formula	symmetry	system	method	result
CoHfNiTi	Amm2	on the lattice of HfZrCoNi	DFT (LDA)	average DOS within approximately ±0.2 eV of the Fermi level 0.966 states/eV per atom; mean Fermi speed 2.464 10⁵ m/s
AlGa2P2Sb	Cm	-	PET-OMAD-S (machine-learned potential)	mean atomic volume 23 Å3/atom
Co6GeSi2Zn3	Cmmm	-	DFT (LDA)	mean atomic volume 11 Å3/atom
gallium(I) chloride (GaCl)	C2/m	+3.6% shear strain between [100] and [010]	HSE06+D3	lowest ω_opt(Γ) (< 0 if imaginary) 70.22 cm^-1